Calculated properties

DFT (r2SCAN) gives Sc6Ag2CO in Fm-3m a nearest-neighbour bond length d(Sc–C) of 2.21 Å, a nearest-neighbour bond length d(Sc–O) of 2.24 Å and a nearest-neighbour bond length d(Sc–Ag) of 3.15 Å.

DFT (r2SCAN) gives SrNi2Al3 in Cmcm a nearest-neighbour bond length d(Ni–Al) of 2.41 Å and a nearest-neighbour bond length d(Sr–Al) of 3.21 Å.

DFT (r2SCAN) predicts that tetragonal Sr2Rh3IrGe4 in P-4m2, tetragonal has a nearest-neighbour bond length d(Ir–Ge) of 2.45 Å, a nearest-neighbour bond length d(Rh–Ge) of 2.45 Å and a nearest-neighbour bond length d(Sr–Ge) of 3.29 Å.

DFT (r2SCAN) gives cubic ZnTi2Se4 in Fd-3m, cubic a nearest-neighbour bond length d(Zn–Se) of 2.43 Å and a nearest-neighbour bond length d(Ti–Se) of 2.61 Å.

r2SCAN+U gives tetragonal RbTiF4 in P4/mbm, tetragonal a nearest-neighbour bond length d(Ti–F) of 1.90 Å and a nearest-neighbour bond length d(Rb–F) of 3.04 Å.

r2SCAN+rVV10 gives cubic Cs2NaNbBr6 in Fm-3m, cubic a nearest-neighbour bond length d(Nb–Br) of 2.64 Å, a nearest-neighbour bond length d(Na–Br) of 2.85 Å and a nearest-neighbour bond length d(Cs–Br) of 3.88 Å.

DFT (r2SCAN) gives rhombohedral Fr2Hf(BO3)2 in R-3m, rhombohedral a nearest-neighbour bond length d(B–O) of 1.38 Å, a nearest-neighbour bond length d(Hf–O) of 2.08 Å and a nearest-neighbour bond length d(Fr–O) of 3.05 Å.

DFT (r2SCAN) gives orthorhombic Hf2ZnGa in Amm2, orthorhombic a nearest-neighbour bond length d(Zn–Ga) of 2.53 Å, a nearest-neighbour bond length d(Hf–Zn) of 2.80 Å and a nearest-neighbour bond length d(Hf–Ga) of 2.81 Å.

DFT (r2SCAN) gives orthorhombic ordered Sr0.25Ca0.75S in Cmmm, orthorhombic a nearest-neighbour bond length d(Ca–S) of 2.84 Å and a nearest-neighbour bond length d(Sr–S) of 2.95 Å.

r2SCAN+rVV10 gives Sc2S3 in R-3m a nearest-neighbour bond length d(Sc–S) of 2.47 Å.

DFT (r2SCAN) predicts that tetragonal GdTm(PO4)2 in I-4m2, tetragonal has a nearest-neighbour bond length d(P–O) of 1.54 Å, a nearest-neighbour bond length d(Tm–O) of 2.30 Å and a nearest-neighbour bond length d(Gd–O) of 2.32 Å.

DFT (r2SCAN) gives Ba3YPtRuO9 in C2/m a nearest-neighbour bond length d(Ru–O) of 1.91 Å, a nearest-neighbour bond length d(Pt–O) of 1.98 Å, a nearest-neighbour bond length d(Y–O) of 2.19 Å and a nearest-neighbour bond length d(Ba–O) of 2.76 Å.

DFT (r2SCAN) gives orthorhombic La4MgAg3 in Pmmm, orthorhombic a nearest-neighbour bond length d(La–Ag) of 3.23 Å and a nearest-neighbour bond length d(La–Mg) of 3.34 Å.

DFT (r2SCAN) gives orthorhombic Mg3AuZn2 in Cmmm, orthorhombic a nearest-neighbour bond length d(Mg–Au) of 2.80 Å and a nearest-neighbour bond length d(Mg–Zn) of 2.82 Å.

DFT (r2SCAN) gives hexagonal SmCuPb in P6_3/mmc, hexagonal a nearest-neighbour bond length d(Cu–Pb) of 2.64 Å and a nearest-neighbour bond length d(Sm–Cu) of 3.28 Å.

DFT (r2SCAN) gives tetragonal SrAuZn2Ge in I4mm, tetragonal a nearest-neighbour bond length d(Zn–Ge) of 2.57 Å, a nearest-neighbour bond length d(Au–Ge) of 2.61 Å and a nearest-neighbour bond length d(Sr–Ge) of 3.31 Å.

DFT (r2SCAN) predicts that rhombohedral PdPt2Ag4 in R-3m, rhombohedral has a nearest-neighbour bond length d(Pt–Ag) of 2.72 Å, a shortest Ag–Ag distance of 2.78 Å and a shortest Pd–Pd distance of 2.78 Å.

r2SCAN+rVV10 gives C20H14ClN in P-1 a nearest-neighbour bond length d(C–H) of 1.08 Å, a nearest-neighbour bond length d(C–N) of 1.31 Å, a shortest C–C distance of 1.38 Å and a nearest-neighbour bond length d(C–Cl) of 1.74 Å.

DFT (r2SCAN) predicts that MgTa4Ru5 in P4/mmm has a nearest-neighbour bond length d(Ta–Ru) of 2.62 Å and a nearest-neighbour bond length d(Mg–Ru) of 2.80 Å.

DFT (r2SCAN) gives tetragonal Sr3Zn in P4/mmm, tetragonal a nearest-neighbour bond length d(Sr–Zn) of 3.39 Å and a shortest Sr–Sr distance of 3.72 Å.

DFT (r2SCAN) predicts that tetragonal LaY2Sc2 in P4/mbm, tetragonal has a nearest-neighbour bond length d(Y–Sc) of 3.22 Å and a nearest-neighbour bond length d(La–Y) of 3.63 Å.

r2SCAN+rVV10 predicts that orthorhombic Ba(H2Se)(SeH)2 in Pmc2_1, orthorhombic has a nearest-neighbour bond length d(H–Se) of 1.47 Å and a nearest-neighbour bond length d(Ba–Se) of 3.29 Å.

r2SCAN+U+rVV10 gives trigonal Cs3KMn2Cl8 in P-3m1, trigonal a nearest-neighbour bond length d(Mn–Cl) of 2.30 Å, a nearest-neighbour bond length d(K–Cl) of 2.94 Å and a nearest-neighbour bond length d(Cs–Cl) of 3.28 Å.

DFT (r2SCAN) predicts that monoclinic Pt2Ag4Au5 in C2/m, monoclinic has a shortest Pt–Pt distance of 2.78 Å, a nearest-neighbour bond length d(Pt–Ag) of 2.84 Å, a shortest Au–Au distance of 2.85 Å, a nearest-neighbour bond length d(Ag–Au) of 2.86 Å and a shortest Ag–Ag distance of 2.87 Å.

DFT (r2SCAN) predicts that Mn2Pt9Ga in P4/mmm has a nearest-neighbour bond length d(Pt–Ga) of 2.76 Å, a shortest Pt–Pt distance of 2.76 Å and a nearest-neighbour bond length d(Mn–Pt) of 2.77 Å.

DFT (r2SCAN) predicts that orthorhombic CaIrCu in Imma, orthorhombic has a shortest Cu–Cu distance of 2.60 Å, a nearest-neighbour bond length d(Ir–Cu) of 2.63 Å and a nearest-neighbour bond length d(Ca–Ir) of 3.06 Å.

DFT (r2SCAN) gives tetragonal CeZn11 in I4_1/amd, tetragonal a shortest Zn–Zn distance of 2.57 Å and a nearest-neighbour bond length d(Ce–Zn) of 3.25 Å.

r2SCAN+rVV10 predicts that KLiThTe3 in Cmcm has a nearest-neighbour bond length d(Li–Te) of 2.75 Å, a nearest-neighbour bond length d(Th–Te) of 3.13 Å and a nearest-neighbour bond length d(K–Te) of 3.53 Å.

DFT (r2SCAN) gives orthorhombic YNiSn4 in Cmmm, orthorhombic a nearest-neighbour bond length d(Ni–Sn) of 2.64 Å, a shortest Sn–Sn distance of 2.95 Å and a nearest-neighbour bond length d(Y–Sn) of 3.19 Å.

r2SCAN+rVV10 gives tetragonal potassium hexabromoselenate(IV) in P4/mnc, tetragonal a nearest-neighbour bond length d(Se–Br) of 2.58 Å and a nearest-neighbour bond length d(K–Br) of 3.40 Å.

DFT (r2SCAN) gives hexagonal Ca3AgHf3F20 in P6_3/m, hexagonal a nearest-neighbour bond length d(Hf–F) of 1.99 Å, a nearest-neighbour bond length d(Ag–F) of 2.11 Å and a nearest-neighbour bond length d(Ca–F) of 2.21 Å.

r2SCAN+rVV10 gives tetragonal Tl2MnGeTe4 in I-42m, tetragonal a nearest-neighbour bond length d(Ge–Te) of 2.62 Å, a nearest-neighbour bond length d(Mn–Te) of 2.75 Å and a shortest Tl–Tl distance of 3.47 Å.